DFT results

formula, space group, case, theory, remark, result
orthorhombic MnC4, #58, fixed MnB4 cell, PBEsol, without LO-TO splitting, maximum zone-center phonon frequency (no LO-TO splitting) 1451 1/cm
monoclinic BiNbO4, #15, -, vdW-DF-cx, -, m_e* 1.10 m_0
tetragonal ordered Ta1.5Nb0.5W, #123, -, r2SCAN, -, bulk resistivity at room temperature 13.9 uOhm cm
TiCoAg, I4mm, -, r2SCAN, -, crystal density 8.247 g/cm³; average nearest-neighbor distance 2.535 angstrom; a 3.056 angstrom; unit-cell edge length c 9.254 angstrom; mean distance between the cobalt site and the 9 closest atoms 2.627 angstrom
monoclinic In2Al2N3As, #6, -3% (001) biaxial strain, PET-MAD-S 1.6 (machine-learned potential), without LO-TO splitting, maximum zone-center phonon frequency (no LO-TO splitting) 691 1/cm
Zr3SSeTe4, P3m1, -, rVV10, -, density of states N(E) averaged over approximately E_F ± 0.2 eV 0.243 states/eV per atom
trigonal GaAlAsSb, #156, under 6 GPa, MS2, -, calculated VBM–CBM gap 0.70 eV
Rb3Cr3Se2S4, P1, -, PBEsol, -, shear modulus (VRH average) 31.93 GPa; modulus of elasticity (Hill average) 80.36 GPa; maximum zone-centre vibrational frequency of the computational cell 302.4 1/cm; max. atomic spin moment m_s 2.879 μB; RbCrSe2–RbCrS2 mixing energy (R3m endmembers as reference) 8.595 meV atom⁻¹; Poisson's ratio (Voigt–Reuss–Hill average) 0.259
hexagonal PdCu5, #189, fixed PdZn5 cell, r2SCAN, -, (ρλ)_c 9.508 10⁻¹⁶ Ω m²
trigonal NbTi2SiC4, #156, -, PBEsol, -, V/N 12.5 Å3/atom
Nb2BAs, P63/mmc, -, HSE06, -, calculated VBM–CBM gap 0.00 eV
tetragonal TiAu2, #129, -, LDA, -, density of states N(E) averaged over approximately E_F ± 0.2 eV 0.453 states/eV per atom